Computed values

## rutile SnO2 in P42/mnm, Ag on Sn's site, charge -1, spin 1, about D2h symmetry, nucleus: Sn with 6 O at 2.06 to 2.07 Å, 5.86 Å from the atom with the most spin, mean of 12 alike
PBEsol on HSE06 geometries results
remark: the isotropic part lacks core polarization
isotropic component of the tin-119 hyperfine tensor: -11.0 MHz
anisotropic ¹¹⁹Sn hyperfine coupling constant b (A∥ = a + 2b): -0.18 MHz